Computed values

We ran PBEsol+DMFT on BaNb₇O₉ (P4/mmm, #123) and found that its highest long-lived on-site d-electron moment in the paramagnetic (PM) phase is 0.098 μ_B and its largest instantaneous d-shell magnetic moment is 1.578 μ_B.
We ran PBEsol+DMFT on a neutral Cu-on-Ga antisite defect in CuGaSi₂O₆ (R3, #146) (40-atom supercell) and found that its highest long-lived on-site d-electron moment in the paramagnetic (PM) phase is 0.000 μ_B and its largest instantaneous d-shell magnetic moment is 0.128 μ_B.
When a (010)-oriented Co₂Pt₆Ni surface (Fmmm, #69) (11.2 Å thick) is calculated with PBEsol+DMFT, the highest long-lived on-site d-electron moment in the paramagnetic (PM) phase is 1.632 μ_B and the largest instantaneous d-shell magnetic moment is 1.946 μ_B.
When the neutral S vacancy (next to 2 Ag, 1 Cr and 2 Ti) in AgCrTiS₄ (P2, #3) (28-atom supercell) is calculated with PBEsol+DMFT, the highest long-lived on-site d-electron moment in the paramagnetic (PM) phase is 3.347 μ_B and the largest instantaneous d-shell magnetic moment is 3.554 μ_B.
We ran PBEsol+DMFT on the neutral Sr vacancy in SrFe₂P₄ (I4/mmm, #139) (28-atom supercell) and found that its highest long-lived on-site d-electron moment in the paramagnetic (PM) phase is 0.242 μ_B and its largest instantaneous d-shell magnetic moment is 1.674 μ_B.
We ran PBEsol+DMFT on CaF2-type NiSi₂ and found that its highest long-lived on-site d-electron moment in the paramagnetic (PM) phase is 0.000 μ_B and its largest instantaneous d-shell magnetic moment is 0.973 μ_B.
When Hf₂VC₃ (I4/mmm, #139) is calculated with PBEsol+DMFT, the highest long-lived on-site d-electron moment in the paramagnetic (PM) phase is 0.201 μ_B, the largest instantaneous d-shell magnetic moment is 1.745 μ_B and the ratio of the quasiparticle effective mass to the band mass is 1.143.
When Mg₂WMoO₆ (R3, #146) is calculated with PBEsol+DMFT, the highest long-lived on-site d-electron moment in the paramagnetic (PM) phase is 2.294 μ_B and the largest instantaneous d-shell magnetic moment is 2.619 μ_B.
When Ni substituting for Li in Li2O (Fm-3m) (1 in 32) is calculated with PBEsol+DMFT, the highest long-lived on-site d-electron moment in the paramagnetic (PM) phase is 0.964 μ_B and the largest instantaneous d-shell magnetic moment is 1.014 μ_B.
When Pt-site Mg in VPt₃ (Pm3̄m, #221) (4.17% Mg substitution) is calculated with PBEsol+DMFT, the highest long-lived on-site d-electron moment in the paramagnetic (PM) phase is 1.410 μ_B and the largest instantaneous d-shell magnetic moment is 2.240 μ_B.
We ran PBEsol+DMFT on Mo₃Co (Pm3̄n, #223) and found that its highest long-lived on-site d-electron moment in the paramagnetic (PM) phase is 0.489 μ_B and its largest instantaneous d-shell magnetic moment is 1.761 μ_B.
When a (110)-oriented FePt₄Ni₄ surface (I4/mmm, #139) (11.1 Å thick) is calculated with PBEsol+DMFT, the highest long-lived on-site d-electron moment in the paramagnetic (PM) phase is 2.781 μ_B and the largest instantaneous d-shell magnetic moment is 2.958 μ_B.
We ran PBEsol+DMFT on vanadium-site Lu in AlB2-type VB₂ (P6/mmm, #191) (site fraction 1/8) and found that its highest long-lived on-site d-electron moment in the paramagnetic (PM) phase is 0.167 μ_B and its largest instantaneous d-shell magnetic moment is 1.771 μ_B.
We ran PBEsol+DMFT on Ni substituting for Fe (site 2 of 2) in Fe4Pt5Pd (P4/mmm) (12.5% Ni) and found that its highest long-lived on-site d-electron moment in the paramagnetic (PM) phase is 2.777 μ_B and its largest instantaneous d-shell magnetic moment is 2.945 μ_B.
We ran PBEsol+DMFT on a thin (110)-oriented layer of MnCoPtGa (around 8 angstroms thick, outermost cobalt swapped out for nickel) and found that its highest long-lived on-site d-electron moment in the paramagnetic (PM) phase is 3.943 μ_B and its largest instantaneous d-shell magnetic moment is 4.033 μ_B.
We ran PBEsol+DMFT on IrNi₆Ag (P4/mmm, #123) and found that its highest long-lived on-site d-electron moment in the paramagnetic (PM) phase is 0.374 μ_B, its largest instantaneous d-shell magnetic moment is 1.050 μ_B and its ratio of the quasiparticle effective mass to the band mass is 1.817.
We ran PBEsol+DMFT on the neutral Se vacancy (next to 2 Cr and 1 Hf) in Cr₃GaHfSe₈ (R3m, #160) (26-atom supercell) and found that its highest long-lived on-site d-electron moment in the paramagnetic (PM) phase is 4.038 μ_B and its largest instantaneous d-shell magnetic moment is 4.144 μ_B.
When the neutral O self-interstitial in HCrO₂ (Cc, #9) (32-atom supercell) is calculated with PBEsol+DMFT, the highest long-lived on-site d-electron moment in the paramagnetic (PM) phase is 2.944 μ_B and the largest instantaneous d-shell magnetic moment is 3.071 μ_B.
We ran PBEsol+DMFT on the neutral Mn vacancy in YMnRuC₂ (I4̄m2, #119) (25-atom supercell) and found that its highest long-lived on-site d-electron moment in the paramagnetic (PM) phase is 0.159 μ_B and its largest instantaneous d-shell magnetic moment is 1.845 μ_B.
We ran PBEsol+DMFT on Cd-site vanadium in CdCN₂ (R3̄m, #166) (12.5% V substitution) and found that its highest long-lived on-site d-electron moment in the paramagnetic (PM) phase is 2.969 μ_B and its largest instantaneous d-shell magnetic moment is 3.066 μ_B.
When a (110)-oriented CoPt₂Pd₂ surface (I4/mmm, #139) (7.6 Å thick) is calculated with PBEsol+DMFT, the highest long-lived on-site d-electron moment in the paramagnetic (PM) phase is 1.833 μ_B and the largest instantaneous d-shell magnetic moment is 2.019 μ_B.
We ran PBEsol+DMFT on a (100)-oriented SrCo₂Ga₂ surface (I4/mmm, #139) (8.3 Å thick) and found that its highest long-lived on-site d-electron moment in the paramagnetic (PM) phase is 0.692 μ_B, its largest instantaneous d-shell magnetic moment is 1.476 μ_B and its ratio of the quasiparticle effective mass to the band mass is 1.953.
We ran PBEsol+DMFT on Ir4Co6AgRh (Fmm2) and found that its highest long-lived on-site d-electron moment in the paramagnetic (PM) phase is 0.993 μ_B, its largest instantaneous d-shell magnetic moment is 1.699 μ_B and its ratio of the quasiparticle effective mass to the band mass is 2.004.
When Fe₆CoPt₂Ni (P4mm, #99) is calculated with PBEsol+DMFT, the highest long-lived on-site d-electron moment in the paramagnetic (PM) phase is 2.617 μ_B and the largest instantaneous d-shell magnetic moment is 2.835 μ_B.